DFT results

Crystal & System & Functional & Remark & Solute segregation energy to the lowest-energy site from a substitutional site in bulk Mo (negative if bound) [eV] \\
\hline
As atom at the Σ3 twist boundary on the (110) plane of bcc Mo & one solute atom per 0.84 nm² & r2SCAN & this method missed its lab check & -0.33 \\